We ran r²SCAN on ordered Y-for-Al substitution (1 per 2 Al sites) in AlN (P6_3mc) (WZ, AlYN2 cell, P3m1, net charge 0, full Y (0001) planes, pure shear on the (10-10)[-12-10] slip system, other σij relaxed) (remark: not checked against measurements; earlier instabilities weren't tested) and found that its ideal shear strength (first maximum of the true stress) is 5.44 GPa, its shear strain (engineering) at peak stress is 15.7 % and its solute-induced relative change in the ideal shear strength (ISS) of the host is -72.7 %.

When InP (F-43m) (in shear on (110) along [001], other stresses relaxed) is calculated with GGA-PBEsol (remark: the same calculation in r2SCAN missed its lab check), the ideal shear strength (first maximum of the true stress) is 10.2 GPa.

When an ordered alloy with C on 1 of 32 Si sites in Si (Fd-3m) (neutral Si31C cell of symmetry I-43m, in shear on (111) along [11-2], other stresses relaxed) is calculated with r²SCAN (remark: not checked against measurements; earlier instabilities weren't tested), the ideal shear strength (first maximum of the true stress) is 9.24 GPa, the shear strain (engineering) at peak stress is 31.5 % and the solute-induced relative change in the ideal shear strength (ISS) of the host is -2.3 %.